{"compound": "ordered GeSe0.75S0.25", "space_group": "P-1, #2", "system": "Ga incorporated on the Ge sublattice, ordered alloy, Wyckoff position 2i with 1 S and 2 Se neighbors at an average distance of 2.53 Å", "method": "HSE06", "shortest Ga–S separation, defect charge +1 [Å]": 2.22, "displacement of Ga from the lattice site in charge state +1 [Å]": 0.88, "shortest Ga–S separation, defect charge 0 [Å]": 2.40, "displacement of Ga from the lattice site in charge state 0 [Å]": 0.12, "shortest Ga–S separation, defect charge -1 [Å]": 2.60, "displacement of Ga from the lattice site in charge state -1 [Å]": 0.21}